Simulation summary

| crystal | space group | case | functional | remark | result |
|---|---|---|---|---|---|
| BaSrFeRuO6 | F-43m | 1 + 1 superlattice | DFT (r2SCAN) | not the ground state; doubtful: two programs disagree under PBEsol | maximum site-projected spin moment 3.995 μB |
| CdSSe2 | C2/m | - | DFT (PBEsol) | - | ΔHf -0.08 eV/atom |